Calculated properties

hafnium titanium nitride HfTi5N6 (C2/m), +0.8% uniaxial strain along [100] by AM05 → electronic density of states near the Fermi level (within about 0.4 eV) 0.394 states/eV per atom